DFT results

ErNiO3 perovskite [No. 14]
functional: r2SCAN+U shifted to the HSE06 gap
remark: 4f levels left out
computed blueshift of the absorption onset from the bandgap: 0.19 eV
optical absorption edge at 10 μm⁻¹ (direct transitions only): 1.49 eV
direct absorption coefficient at 589 nm: 50 per μm
limiting efficiency of a 0.5-micrometre-thick solar cell based on the direct absorption spectrum: 27.2 %